With r²SCAN, we obtain for nalipoite (NaLi2PO4) a first moment of the normalized sodium partial phonon density of states of 194 cm-1, a first moment of the normalized lithium partial phonon density of states of 429 cm-1, a first moment of the normalized phosphorus partial phonon density of states of 642 cm-1 and a first moment of the normalized oxygen partial phonon density of states of 500 cm-1.